DFT results

In2AlP3 (space group C2/m), under biaxial strain of +2.25% in the (001) plane; r2SCAN; longest P bond length in the first coordination shell: 2.823 Å; strain perpendicular to the (001) plane: -2.808 %
AgPS (space group Pnma), at 1 GPa; HSE06; longest P bond length in the first coordination shell: 2.428 Å; ΔV/V: -1.681 %
Mg3P2O8 (space group Cmce), under biaxial strain of -1% in the (001) plane; r2SCAN; longest P bond length in the first coordination shell: 1.592 Å; strain perpendicular to the (001) plane: 0.691 %
GaAl3P2Sb2 (space group Amm2), -1% uniaxial deformation along [001]; HSE06; longest P bond length in the first coordination shell: 2.435 Å; strain averaged over the two transverse directions: 0.319 %